{"compound": "WMo7", "space_group": "R-3m", "system": "neutral Mo vacancy (site 2 of 3), 32-atom cell, Mo-rich", "method": "PET-OMat-S (machine-learned potential)", "formation energy E_f [eV]": 3.02}
{"compound": "ScNi6P4", "space_group": "P-6m2", "system": "neutral hydrogen in an interstitial position, 33-atom cell, from the pure elements", "method": "SevenNet-l3i5 (machine-learned potential)", "formation energy E_f [eV]": 0.93}
{"compound": "Zr2Ga", "space_group": "P6_3/mmc", "system": "neutral missing zirconium atom (14-fold site), 36-atom cell, Ga-rich", "method": "DFT-PBEsol", "formation energy E_f [eV]": 0.59}
{"compound": "Sr6AuN", "space_group": "C2/m", "system": "neutral strontium self-interstitial, 32-atom cell, from the pure elements", "method": "rev-vdW-DF2", "remark": "doubtful: it includes the strain energy of another functional's geometry", "formation energy E_f [eV]": 1.28}
{"compound": "Ni2Au3CuSn6", "space_group": "P-3m1", "system": "neutral copper-on-gold antisite (next to 1 Cu, 1 Ni and 6 Sn), 36-atom cell, from the pure elements", "method": "DFT-PBEsol", "formation energy E_f [eV]": 0.46}
{"compound": "MgCdS2", "space_group": "Pmc21", "system": "neutral Cd-on-Mg antisite, 32-atom cell, from the pure elements", "method": "DFT-PBEsol", "formation energy E_f [eV]": 1.58}
{"compound": "ZrNbW2N4", "space_group": "P-6m2", "system": "neutral tungsten-on-niobium antisite, 32-atom cell, from the pure elements", "method": "r2SCAN-L", "remark": "doubtful: it includes the strain energy of another functional's geometry", "formation energy E_f [eV]": 2.55}
{"compound": "Ge9Si", "space_group": "I-4", "system": "neutral Ge-on-Si antisite, 40-atom cell, Si-rich", "method": "r2SCAN+D3(BJ)-ATM", "formation energy E_f [eV]": -0.03}
{"compound": "La9Co2Sn3", "space_group": "P-3m1", "system": "neutral missing tin atom (site 1 of 2), 28-atom cell, from the pure elements", "method": "DFT-PBEsol", "formation energy E_f [eV]": 3.77}
{"compound": "Zr2Ti2NbN5", "space_group": "R3m", "system": "neutral Zr vacancy (site 2 of 2), 40-atom cell, from the pure elements", "method": "DFT-PBEsol", "remark": "doubtful: the cells may differ in a second way, such as a distortion that only some of them made, so their differences needn't come from the stated change", "formation energy E_f [eV]": 3.17}
{"compound": "Ca3Au8Sn3", "space_group": "P-1", "system": "neutral Sn-on-Ca antisite (next to 12 Au and 4 Sn), 28-atom cell, from the pure elements", "method": "SevenNet-0 (machine-learned potential)", "formation energy E_f [eV]": 2.16}
{"compound": "Al4PAs3", "space_group": "Pm", "system": "neutral missing aluminum atom (site 3 of 4), 32-atom cell, from the pure elements", "method": "MS-PBEl", "remark": "doubtful: it includes the strain energy of another functional's geometry", "formation energy E_f [eV]": 4.57}
{"compound": "Ti2CuAl", "space_group": "P3m1", "system": "neutral missing titanium atom (site 2 of 4), 32-atom cell, from the pure elements", "method": "DFT-PBEsol", "formation energy E_f [eV]": 1.69}
{"compound": "Sr3Sc2Cu2O5Se2", "space_group": "I4/mmm", "system": "neutral missing oxygen atom (4-fold site), 28-atom cell, from the pure elements", "method": "DFT-HSE06", "remark": "doubtful: it includes the strain energy of another functional's geometry", "formation energy E_f [eV]": 6.42}
{"compound": "Cd2Zn4S3Se3", "space_group": "P3m1", "system": "neutral zinc-on-selenium antisite (site 1 of 3), 48-atom cell, from the pure elements", "method": "DFT-r2SCAN", "formation energy E_f [eV]": 4.61}
{"compound": "Hf4Se5Te3", "space_group": "Pm", "system": "neutral hydrogen in an interstitial position, 24-atom cell, from the pure elements", "method": "PET-OMat-S+D3(BJ) (machine-learned potential)", "formation energy E_f [eV]": 0.57}
{"compound": "Mg3La4Zn", "space_group": "P4/mmm", "system": "neutral zinc-on-lanthanum antisite (14-fold site), 32-atom cell, from the pure elements", "method": "DFT (LDA)", "remark": "doubtful: it includes the strain energy of another functional's geometry", "formation energy E_f [eV]": 1.25}
{"compound": "In5AlP4As2", "space_group": "Pm", "system": "neutral As-on-P antisite (site 3 of 4), 24-atom cell, from the pure elements", "method": "optPBE-vdW", "remark": "doubtful: it includes the strain energy of another functional's geometry", "formation energy E_f [eV]": 0.18}
{"compound": "URuGa5", "space_group": "P4/mmm", "system": "neutral ruthenium-on-gallium antisite (11-fold site), 28-atom cell, from the pure elements", "method": "PET-OMat-S (machine-learned potential)", "formation energy E_f [eV]": 1.44}
{"compound": "Hf2Pd", "space_group": "Fd-3m", "system": "neutral Pd interstitial, 24-atom cell, Hf-rich", "method": "DFT-PBEsol", "formation energy E_f [eV]": 1.50}
{"compound": "ScSb3Se3Te3", "space_group": "Cm", "system": "neutral Te vacancy (site 1 of 3), 30-atom cell, from the pure elements", "method": "PET-OMAD-S+D3(BJ) (machine-learned potential)", "formation energy E_f [eV]": 1.37}
{"compound": "AuNi5Se8", "space_group": "F-43m", "system": "neutral missing selenium atom (next to 1 Au and 3 Ni), 28-atom cell, from the pure elements", "method": "DFT-PBEsol", "formation energy E_f [eV]": 1.20}
{"compound": "NaBiHf2O6", "space_group": "Imm2", "system": "neutral sodium self-interstitial, 30-atom cell, from the pure elements", "method": "SevenNet-l3i5 (machine-learned potential)", "formation energy E_f [eV]": 1.35}
{"compound": "KNa2P", "space_group": "Pmmn", "system": "neutral helium in an interstitial position, 32-atom cell, from the pure elements", "method": "r2SCAN+rVV10", "remark": "doubtful: it includes the strain energy of another functional's geometry", "formation energy E_f [eV]": 0.27}